| Formula | Space group | Case | Theory | Electron work function [eV] |
|---|---|---|---|---|
| rhombohedral RuNi | R-3m | (11-20)-oriented surface, 5.2 Å film | PBE | 4.5 |
| orthorhombic Ti3MoN2 | Imm2 | (100)-oriented surface, 8.3 Å film | LDA | 3.8 |
| TiCu2 | Cmcm | (001) surface, 10.9 Å film | PBEsol | 4.6 |
| rhombohedral TaNbC2 | R-3m | (11-20)-oriented surface, 4.7 Å film | r2SCAN | 4.1 |